Simulation summary

## intermediate complex in the gas-phase oxidative addition reaction of Ru(CH$_2$CHCHCH$_2$)(CO)$_2$ with CH$_4$ yielding RuH(CH$_2$CHCHCH$_2$)(CH$_3$)(CO)$_2$, in the singlet state, with the new bonds and those yet to be cleaved
PBE0-D3(BJ)//ωB97X-D3(BJ) results
remark: not checked against measurements
enthalpy change from the free reactants at 298 K: -23.7 kJ/mol